Crystal; Symmetry; Case; Method; Remark; Result
amorphous oxide with a metal composition of In:Ga:Zn = 3:1:1; -; "Zn atom (bonded to 3 O; 3.65 Å from the defect) at an O vacancy holding one H (charge -1; as H on metal; the missing O was bonded to 2 In and 2 Zn; nearest metals Zn at 1.8 Å, Zn at 1.9 Å, In at 2.1 Å, In at 2.6 Å and Zn at 3.7 Å)"; r2SCAN; "not checked against measurements; a learned potential made the glass; it may ionize in a larger cell; metals trap two of the electrons, and in HSE06 such forms are almost never as stable as charge +1; without the cell's charged background, about 0.2 eV higher per unit of positive charge; with the core hole its sign may differ"; "initial-state ΔBE(Zn 1s) vs. the Zn mean in the defect-free film 0.62 eV; initial-state Zn 1s core-level binding energy shift relative to the same atom in the defect-free structure -0.34 eV"
gas-phase silylation TaH3Cp2 + SiH4 → TaH3(SiH3)Cp + CpH; -; -; PW6B95-D3(BJ)//ωB97X-D3(BJ); not checked against measurements; heat of reaction ΔH at 298 K 268.3 kJ mol⁻¹
Mg_Ti in a-Ru50Ti50; -; arithmetic mean over sites; RPBE on r2SCAN geometries; "the same calculation in r2SCAN missed its lab check; a learned potential made the glass; only 1 site gave a value; sites were chosen for an easy hop of the host's atom"; activation energy of the vacancy hop relative to that of Ti itself (difference in barriers minus vacancy binding) -0.60 eV
a-GaZnO (Ga:Zn = 1:2); -; "Zn atom (neighbours O at 1.88, 1.98 and 2.20 Å; H at 1.94 Å; nearest metal Zn at 2.59 Å; 1.68 Å from the defect) at an O vacancy holding one H (charge 0; as H on metal; the missing O was bonded to 1 Ga and 3 Zn; nearest metals Zn at 1.7 Å, Zn at 2.0 Å, Zn at 2.1 Å, Ga at 2.2 Å and Zn at 3.3 Å)"; LAK on r2SCAN geometries; "not checked against measurements; a learned potential made the glass; the isotropic part lacks core polarization; this form is never the stable one in HSE06"; "⁶⁷Zn isotropic hyperfine parameter A_iso 109 MHz; zinc-67 principal hyperfine parameter A of smallest magnitude 99.0 MHz; intermediate-magnitude principal component of the zinc-67 hyperfine interaction 106 MHz; ⁶⁷Zn HFC tensor principal value of greatest magnitude 121 MHz"
β-Si3N4(0001) with 6.0 NH2 and 6.0 NH per nm²; -; "band of the scissor of NH2 bonded to Hf (mixed with the scissor of NH2 bonded to Hf and Si; 2 modes per cell) at the reacting site after the step N-HfCl(NH2)2* + NH3 → N-Hf(NH2)3* + HCl (earlier: HfCl4 binds at N-H and loses Cl as HCl, then NH3 replaces the grafted group's Cl with NH2, releasing HCl (twice)), 1.5 nm² cell"; PBEsol; "not checked against measurements; the product may have lower forms; rough, from few k-points"; IIR per cell (in-plane, x + y) 77 km/mol
ferroelectric orthorhombic HfO2; -; complex of aluminum incorporated on the hafnium sublattice and silicon incorporated on the hafnium sublattice (Al_Hf–Si_Hf), ground-state configuration in each charge state; HSE06; not checked against measurements; "Fermi level above EV at which the stable charge state changes between -1 and -3, for a hydrostatic volume change of -1.5% 5.276 eV; Fermi level above EV at which the stable charge state changes between -1 and -3, for a hydrostatic volume change of +1.5% 5.115 eV; ε(-1/-3) − E_VBM at -2% biaxial (001) strain 5.353 eV; ε(-1/-3) − E_VBM at +2% biaxial (001) strain 5.027 eV; (-1/-3) charge transition level above the VBM at -1% strain under uniaxial stress along [100] 5.158 eV; (-1/-3) charge transition level above the VBM at +1% strain under uniaxial stress along [100] 5.229 eV"
La,Mo co-doped antipolar orthorhombic Pbca ZrO2 with 6.25% La and 3.12% Mo on the cation sites; -; zero stress, one Zr29La2MoO64 special quasirandom structure (SQS); r2SCAN+rVV10; not checked against measurements; "shortest pseudocubic lattice parameter 5.071 Å; intermediate pseudo-cubic cell parameter 5.118 Å; longest edge of the pseudocubic cell 5.282 Å"
a-GaZnO (Ga:Zn = 2:1); -; "Zn atom (neighbours O at 1.91, 1.96, 1.98 and 2.14 Å; nearest metal Ga at 3.17 Å; 2.46 Å from the defect) at interstitial H (charge +1; as a hydroxyl; nearest metals Ga at 2.4 Å, Zn at 2.5 Å, Zn at 2.6 Å, Ga at 2.8 Å and Ga at 3.1 Å)"; r2SCAN; "not checked against measurements; a learned potential made the glass; without the cell's charged background, about 0.2 eV higher per unit of positive charge; with the core hole its sign may differ"; "initial-state ΔBE(Zn 1s) vs. the Zn mean in the defect-free film 0.52 eV; initial-state Zn 1s core-level binding energy shift relative to the same atom in the defect-free structure 0.76 eV"
otherwise adsorbate-free GaAs(110) surface; -; "reaction SiH3* → SiH2* + H* (decomposition of an adsorbed fragment; the group's H moves to a surface Ga atom that is two bonds from its site, and its Si atom bonds to a surface As atom that is three or more bonds from its site) at two bonded surface atoms (Ga-SiH3 and As-H), lateral cell area of 1.35 nm²"; RPBE//r2SCAN+rVV10; r2SCAN+rVV10 missed its lab check on barriers; "activation energy 1.10 eV; reverse reaction barrier 0.76 eV"
pristine molybdenum (110) substrate; -; S atom (bonded to 2 O, and to Mo of the surface) of intact adsorbed SO2, adsorption density 0.89 nm⁻²; RPBE ΔSCF on r2SCAN+rVV10 geometries; "not checked against measurements; at best metastable, as a reacted form is lower"; work-function-corrected S 2p3/2 binding energy shift vs. S with 2 bonded O neighbours in SO2 vapour (Φ of the adsorbate-free surface added) -5.82 eV
clean Ge(001)-2×1; -; "reaction SiH3CH3(g) → SiH2CH3* + H* (dissociative adsorption; SiH2CH3 goes to the P atom and H to the Ge atom) at the two atoms of one dimer (bare Ge and bare P), 2.56 nm² cell"; r2SCAN+rVV10; -; "length of the newly formed Si-P bond in the product 2.26 Å; length of the newly formed H-Ge bond in the product 1.55 Å"
Ti3SiC2; P63/mmc; Li on Ti's site, the lowest of the inequivalent sites; optB86b-vdW on r2SCAN geometries; not checked against measurements; heat of solution of lithium (references: bulk Li and bulk Ti) 3.03 eV
amorphous In-Zn oxide (In:Zn = 1:2); -; "Zn atom (neighbours O at 1.93, 1.96 and 2.00 Å; nearest metal Zn at 2.86 Å; 1.95 Å from the defect) at an O vacancy with one H 3.9 Å away (charge 0; as H on metal; the missing O was bonded to 1 In and 3 Zn; the metals nearest to the vacant site are In at 1.9 Å, Zn at 1.9 Å, In at 2.4 Å, In at 2.6 Å and Zn at 3.2 Å)"; r2SCAN; "not checked against measurements; a learned potential made the glass; it may ionize in a larger cell; the isotropic part lacks core polarization; this form is never the stable one in HSE06"; "⁶⁷Zn isotropic hyperfine parameter A_iso 212 MHz; zinc-67 principal hyperfine parameter A of smallest magnitude 204 MHz; intermediate-magnitude principal component of the zinc-67 hyperfine interaction 206 MHz; ⁶⁷Zn HFC tensor principal value of greatest magnitude 227 MHz"
antiparallel bilayer of Sb2Te3 in AbCaB CbAcB stacking; -; stacking written from the bottom layer up, anion sites capitalized; optB86b-vdW; "not checked against measurements; sensitive to the choice of valence shells"; interlayer gap Δz between the interfacial atomic planes 2.899 Å
bare anatase-phase TiO2 (101) substrate; -; "surface Ti atom (bonded to H and 5 O; 0.7 Å below the adsorbate-free surface's top heavy atom) beside the adsorbed product of the step SiH3* → SiH2* + H* (earlier: SiH3(NiPr2) dissociates at its bond to NiPr2), adsorption density 0.86 nm⁻²"; r2SCAN ΔSCF on r2SCAN+rVV10 geometries; "its lab check passed, but had no case like this; the product may have lower forms; less sure for a transition metal in a compound"; Ti 2p3/2 initial-state shift vs. the substrate line -0.73 eV
aqueous Si(OH)F2-OSiH3 + F⁻ reaction (Si–O cleavage, SiO2 cluster model); -; 1 M etchant, 4 more waters treated explicitly, associative channel; ωB97M-V/SMD//B3LYP-D4; this method missed its lab check; "ΔG‡(25 °C, largest rise from reactants or any earlier minimum) 63.3 kJ mol⁻¹; decadic logarithm of the Eyring–Polanyi rate per bond in s⁻¹ at 25 °C with etchant at 1 mol dm⁻³ 1.7; log_10 of the per-bond second-order Eyring rate constant (M⁻¹ s⁻¹) at 25 °C in the dilute limit 5.2"
Si(100)-(2×1) with every dimer capped by one OH and one H, the OH groups aligned on one side of the row; -; "C atom (in a molecule with no bond to the surface; bonded to O and 2 C) of intact adsorbed acetone, adsorption density 0.85 nm⁻²"; PBEsol ΔSCF on r2SCAN+rVV10 geometries; "not checked against measurements; the surface is metastable, as it has a lower form; at best metastable, as a reacted form is lower; less sure, as electrons probably drifted into a level that the hole pulls down; a charge-transfer final state, so the main line may lie higher"; core-level C 1s binding-energy shift (relative to C bonded to O and 2 C in gaseous acetone) -1.98 eV
protonolysis reaction NiCl2(g) + HBr(g) → NiBrCl(g) + HCl(g); -; -; transition-state theory with Eckart tunneling on ωB97M-V//ωB97X-D3(BJ); "this method missed its lab check on rates; overstated, as the saddle lies below the reactants"; "log10 of the per-collision reaction probability at 100 °C in the high-pressure limit -0.2; log10 of the per-collision reaction probability at 200 °C in the high-pressure limit -0.4; log10 of the per-collision reaction probability at 300 °C in the high-pressure limit -0.7; log10 of the per-collision reaction probability at 400 °C in the high-pressure limit -0.9"
NiSi2; Fm-3m; dissolved Mo, rich limits set by the pure elements or spontaneous vacancies, ignoring other compounds; optB86b-vdW on r2SCAN geometries; "the same calculation in r2SCAN missed its lab check; this route is in doubt"; "activation energy for Ni-vacancy-mediated diffusion at equilibrium under Ni-rich conditions, referenced to the most stable site 6.31 eV; equilibrium Ea for Ni-vacancy-assisted diffusion from the ground-state site, Si-rich 4.35 eV"
clean monoclinic ZrO2(-111) slab; -; "Co atom (in C12H10Co2O6; bonded to 6 C and Co) of reacted dicobalt hexacarbonyl tert-butylacetylene (rearranged), adsorption density 0.75 nm⁻²"; PBEsol ΔSCF on r2SCAN+rVV10 geometries; "its lab check passed, but had no case like this; its calibration, in a metal, may not carry over; other products may be lower; less sure for a transition metal in a compound"; binding energy Eb of the cobalt 2p3/2 level with respect to the vacuum level of the surface without adsorbates (calibrated to one measured line) 786.41 eV
zinc-blende SiGe; F-43m; Pd on Si's site, an ordered alloy, charge -1, spin 1/2, about C1 symmetry; r2SCAN on HSE06 geometries; "not the lowest state that a search found; the ground state is unsure; sensitive to the k-mesh"; "net unpaired spin on all germanium atoms combined 0.49 electrons; net unpaired spin on all palladium atoms combined 0.22 electrons; net unpaired spin on all silicon atoms combined 0.28 electrons"
gaseous CoCp(thf); -; name: (cyclopentadienyl)(tetrahydrofuran)cobalt; r2SCAN-D4//ωB97X-D3(BJ); "not checked against measurements; the ion is at best metastable; a dipole-bound anion wouldn't show in this basis"; adiabatic electron affinity EA_ad (anion fragments into a weakly bound complex) -0.14 eV
pristine platinum (111) substrate; -; O atom (bonded to 3 Pt of the surface) of the adsorbed product of the step OH* → O* + H* (earlier: OH is adsorbed alone), adsorption density 0.94 nm⁻²; PBEsol ΔSCF on r2SCAN+rVV10 geometries; "the program warned about the relaxation's electronic state; the product may have lower forms"; O 1s BE (vs. EF, one-point calibration to experiment) 530.28 eV
Ga3AlP4; P-43m, no. 215; bismuth incorporated on the aluminum sublattice, alloy with ordered site occupancies; G₀W₀@r2SCAN + r2SCAN relaxation energies; "spin-orbit coupling matters here, and is left out; not converged with the cell's size; not checked against measurements"; "trap level Et − Ev (+1/+2) 0.69 eV; trap level Et − Ev (0/+1) 1.26 eV"